* Ca$_3$AsP (space group P2$_1$/c), electrons as charge carriers: HSE06+SOC Seebeck coefficient at 900 K (doping 1e+18 per cm³) -633 μV/K, Seebeck coefficient at 900 K (doping 1e+19 per cm³) -437 μV/K, Seebeck coefficient at 900 K (doping 1e+20 per cm³) -258 μV/K, Seebeck coefficient at 900 K (doping 1e+21 per cm³) -122 μV/K
* ordered BeTe$_{0.75}$Se$_{0.25}$ (space group P-4m2), hole carriers: HSE06+SOC highest power factor over relaxation time (300 K) 5.1 ×10¹⁰ W/(m K² s), highest power factor over relaxation time (600 K) 16 ×10¹⁰ W/(m K² s), highest power factor over relaxation time (900 K) 27 ×10¹⁰ W/(m K² s)
* vacancy-ordered double perovskite cesium hexachlorotungstate(IV): r2SCAN+U+rVV10 mean phonon frequency (Cs) 58 cm-1, mean phonon frequency (W) 131 cm-1, mean phonon frequency (Cl) 171 cm-1
* GaScZn$_3$BaO$_7$ (space group P6$_3$mc): DFT (r2SCAN) (remark: signs depend on the cell's orientation) piezoelectric stress coefficient (e15) -1.05 C/m², piezoelectric stress coefficient (e31) -0.73 C/m², piezoelectric stress coefficient (e33) 0.72 C/m²
* AgFeS$_2$O$_8$ (space group C2/m): r2SCAN+U calculated band gap 1.4 eV
* V-Ga-Al compound VGaAl$_2$ (space group I4/mmm): DFT (r2SCAN) highest phonon energy 54 meV
* manganese(III) arsenate (MnAsO$_4$) (space group P2$_1$/c): r2SCAN+U mean phonon frequency (Mn) 267 cm-1, mean phonon frequency (As) 327 cm-1, mean phonon frequency (O) 473 cm-1
* CsSb$_2$F$_7$ (space group C2/c): DFT (r2SCAN) mean phonon frequency (Cs) 58 cm-1, mean phonon frequency (Sb) 155 cm-1, mean phonon frequency (F) 263 cm-1
* TlFeO₃ (space group Pnma): r2SCAN+U and HSE06 static dielectric constant 55
* barium palladium iridium oxide BaPdIrO$_6$ (space group P312): DFT (r2SCAN) vibrational free energy (50 K) 66 meV/atom, vibrational free energy (100 K) 63 meV/atom, vibrational free energy (200 K) 53 meV/atom, vibrational free energy (298 K) 34 meV/atom, vibrational free energy (600 K) -57 meV/atom, vibrational free energy (1000 K) -234 meV/atom
* ZrAl$_2$Y$_2$Ba$_5$O$_{13}$ (space group P6$_3$/mmc): DFT (r2SCAN) (remark: has imaginary modes) most imaginary phonon frequency -117 cm-1, highest phonon frequency 1019 cm-1
* strontium holmium oxide SrHo$_2$O$_4$ (space group Pnma): DFT (r2SCAN) volume 14 Å³ per atom